At the PBE0-D3(BJ)//ωB97X-D3(BJ) level, the dipolar dissociation (DD) channel e⁻ + TiCl(NH₂)₃ → Cl⁻ + [Ti(NH₂)₃]⁺ + e⁻ (gas phase) (remark: not checked against measurements) shows a thermochemical onset at 0 K of 7.31 eV. According to r2SCAN-D4//ωB97X-D3(BJ), the gas-phase dissociative ionization e⁻ + SnCpCl3 → SnCpCl2 + Cl⁺ + 2 e⁻ (remark: not checked against measurements) has a thermochemical onset at 0 K of 16.50 eV. At the PBE0-D3(BJ)//ωB97X-D3(BJ) level, the gas-phase dissociative ionization e⁻ + Ta(NtBu)Br2 → TaBr2 + NtBu⁺ (rearranged) + 2 e⁻ (remark: not checked against measurements; a ground state's spin is unsure) shows a thermochemical onset at 0 K of 11.99 eV. According to B2GP-PLYP-D3(BJ)//ωB97X-D3(BJ), the dipolar dissociation (DD) channel e⁻ + GeOCl₂ → O⁻ + [GeCl₂]⁺ + e⁻ (gas phase) (remark: not checked against measurements) has a thermochemical onset at 0 K of 12.05 eV.